compound  theory  work per unit area to separate the interface into two free surfaces [J m⁻²]  shortest interatomic distance across the interface [Å]  interface dipole potential [eV]
C2/c BiO2(11-1) on Pmc21 ScAlN2(100) [wurtzite (11-20)]  r²SCAN+rVV10  1.73  1.78  -0.71
InGaP2(112) [zincblende (110)] on a cubic La2O3(110) substrate  r²SCAN+rVV10  1.38  1.90  2.96